{"compound": "MgF2(110)", "system": "ligand transfer F* + In(CH3)3 → CH3* + InF(CH3)2, which hands CH3 to a top Mg atom (originally bonded to 5 F), 1.58 nm² cell", "method": "r²SCAN+rVV10", "remark": "not checked against measurements; the ligand ends on another atom", "energy of the separated products relative to the separated reactants [eV]": 1.68}
{"compound": "amorphous In-Zn oxide (In:Zn = 5:1)", "system": "O atom (bonded to 4 In at 2.12 to 2.25 Å), defect-free, quenched sample 6", "method": "LAK on r²SCAN geometries", "remark": "such values missed their lab check; a learned potential made the glass; the sign means little, as η is near 1", "C_Q(¹⁷O) [MHz]": -1.30}